Simulation summary

Ta3AlC2 MAX phase, substitutional Sc impurity at the Ta site (Sc_{Ta}) (3-fold site), on 1 of 24 sublattice sites / DFT-r2SCAN (remark: doubtful) / ΔE_sub -0.2 eV